Formula; Space group; Case; Theory; Result
TiHf₃NbC₅; Cm, No. 8; V_C (q = 0) (site 4 of 5), 30-atom cell; DFT (PBEsol); "average nearest-neighbor outward relaxation at the defect site 0.084 angstrom; maximum change in position of a host atom 0.089 angstrom"
(001)-oriented CoPtGeSi surface; P2₁, No. 4; 16.5 Å film; DFT (PBEsol); average DOS within approximately ±0.2 eV of the Fermi level 0.395 states/eV per atom
FeB-type HfSi; Pnma; neutral Hf vacancy, 32-atom cell, Si-rich; PET-OMAD-S (machine-learned potential); E_f 1.60 eV
ZnSiN₂; P3m1, No. 156; Ge_N (next to 3 Si and 1 Zn), 1 in 18; DFT (PBE); energy of substitution 3.76 eV